DFT results

compound, system, theory, remark, electric quadrupole coupling constant C_Q of the O-17 nucleus [MHz], asymmetry ηQ of the quadrupole coupling tensor
amorphous InGaZnO4, "O atom (bonded to 3 In, 1 Ga and 1 Zn; 3.89 Å from the defect) at interstitial H (charge +1; as a hydroxyl; nearest metals Zn at 2.2 Å, Ga at 2.4 Å, In at 2.7 Å, Ga at 2.8 Å and In at 2.9 Å)", r²SCAN, such values missed their lab check; a learned potential made the glass, 0.88, 0.30